DFT results

Formula  Space group  System  Functional  Remark  Result
MgNiO2 (magnesium nickel oxide)  No. 123  temperature: 300  Boltzmann equation in r2SCAN+U  without scattering by spins  r2SCAN+U BTE phonon thermal conductivity κph in the direction of poorest heat conduction at 300 K 42.98 W m-1 K-1
Mg4NiO5 (magnesium nickel oxide)  No. 166  temperature: 300  Boltzmann equation in r2SCAN+U  without scattering by spins  r2SCAN+U BTE phonon thermal conductivity κph in the direction of poorest heat conduction at 300 K 13.50 W m-1 K-1
Cu3Ta7O19 (copper tantalum oxide)  No. 11  temperature: 300  Boltzmann equation in r2SCAN+U  -  r2SCAN+U BTE phonon thermal conductivity κph in the direction of poorest heat conduction at 300 K 1.46 W m-1 K-1; mean relative phonon linewidth at 300 K (r2SCAN+U) 5.5 %; coherence fraction κC/κL at 300 K (r2SCAN+U, BTE) 42.06 %